{"formula": "Cu2InGaSe2Te2 (100) surface", "sg": "C2", "case": "t_film = 11.8 Å", "xc": "hybrid DFT (HSE06)", "E_surf [J/m2]": 0.58}
{"formula": "Ag3Al (100) surface", "sg": "C2/m", "case": "t_film = 8.0 Å", "xc": "hybrid DFT (HSE06)", "remark": "doubtful: it includes the strain energy of another functional's geometry", "E_surf [J/m2]": 0.99}
{"formula": "In3GaP3Sb (010) surface", "sg": "Amm2", "case": "t_film = 20.9 Å", "xc": "hybrid DFT (HSE06)", "E_surf [J/m2]": 0.72}
{"formula": "WPd5Cu4 (101) surface", "sg": "P4/mmm", "case": "t_film = 11.0 Å", "xc": "WC", "remark": "doubtful: it includes the strain energy of another functional's geometry", "E_surf [J/m2]": 2.26}
{"formula": "MgCdZn2Te4 (11-20) surface", "sg": "P3m1", "case": "t_film = 11.0 Å", "xc": "vdW-DF2", "remark": "doubtful: it includes the strain energy of another functional's geometry", "E_surf [J/m2]": 0.24}
{"formula": "In2Ga3As3Sb2 (010) surface", "sg": "Cm", "case": "t_film = 6.4 Å", "xc": "DFT (r2SCAN)", "E_surf [J/m2]": 0.57}
{"formula": "In2SnTeO8 (010) surface", "sg": "Cmmm", "case": "t_film = 10.5 Å", "xc": "r2SCAN+D3(BJ)", "E_surf [J/m2]": 0.85}
{"formula": "RhSn4 (001) surface", "sg": "I41/acd", "case": "t_film = 5.8 Å", "xc": "HISS", "remark": "doubtful: it includes the strain energy of another functional's geometry", "E_surf [J/m2]": 0.59}
{"formula": "NiBi2 (110) surface", "sg": "Pa-3", "case": "t_film = 4.6 Å", "xc": "DFT (r2SCAN)", "E_surf [J/m2]": 0.34}
{"formula": "Sc3PTe (010) surface", "sg": "P21/m", "case": "t_film = 5.8 Å", "xc": "TM", "remark": "doubtful: it includes the strain energy of another functional's geometry", "E_surf [J/m2]": 1.44}
{"formula": "La3AuGa3Ge2 (10-10) surface", "sg": "P-62m", "case": "t_film = 12.6 Å", "xc": "DFT-PBEsol", "E_surf [J/m2]": 0.92}
{"formula": "Nb3W4Mo4", "sg": "C2/m", "case": "(100) surface, 14.3 Å film", "xc": "vdW-DF2", "remark": "doubtful: it includes the strain energy of another functional's geometry", "E_surf [J/m2]": 2.75}